Calculated properties

Within PBE, PbGe3TeSe3 (Cm) is found to have a harmonic mean of the directional hole effective masses of 0.307 m_e, a GH of 13.53 GPa, a modulus of elasticity (Hill average) of 35.25 GPa, a highest zone-center phonon frequency of the computed cell of 172.5 cm-1, a Voigt-Reuss-Hill Poisson ratio ν_VRH of 0.302 and a polycrystalline P-wave velocity of 2.863 km/s.

An Al_Zn center in ordered Mg0.6Zn0.4O (R-3m) (1/8 substitution) was studied in PBEsol, where its a equals 3.004 Å, its c lattice constant equals 36.72 Å, its avg. dopant–NN distance (6 neighbors) equals 1.975 Å and its volume change per atom equals 0.622 %.

Within r²SCAN, an Al_Cd center (site 3 of 3) in Th8Cd3Cu (P422) (1/6 substitution) is found to have a density of states N(E) averaged over approximately EF ± 0.4 eV of 1.097 states/eV per atom.

Bi substituting for Ge (4-fold site) in Sn3Ge3N8 (Imm2) (1 in 6) was studied in PBEsol (remark: doubtful), where its ΔE_sub equals 1.9 eV.

Within r2SCAN+D3(BJ), a V_S[0] center (3-fold site) in Cs4Au6S5 (P31m) (30 atoms per supercell, pure elements as reference) (remark: doubtful: it includes the strain energy of another functional's geometry) is found to have a defect formation energy of 1.9 eV.

A sheet of 3R-zirconium(II) chloride (5L) was studied in HSE06@PBE (remark: doubtful), where its ionisation energy equals 4.0 eV.

Within PBEsol, ScVGe2Si2 (Amm2) is found to have an enthalpy of formation of -0.4 eV per atom.

the rutile vanadium(IV) oxide (1 0 0) surface (P4_2/mnm) (film thickness 11.4 Å) was studied in BLYP (remark: doubtful: it includes the strain energy of another functional's geometry), where its γ_surf equals 0.3 J/m2.